Computed values

[LAK on r2SCAN geometries] InGaZnO4 in the amorphous state, O atom (bonded to 2 Ga and 1 Zn; 2.97 Å from the defect) at an O vacancy holding one H (charge +1; as H on metal; the missing O was bonded to 2 In, 1 Ga and 1 Zn; nearest metals In at 2.0 Å, Zn at 2.1 Å, Ga at 2.2 Å, In at 2.8 Å and Zn at 3.2 Å) (remark: such values missed their lab check; a learned potential made the glass): quadrupole coupling C_Q of ¹⁷O = 3.53 MHz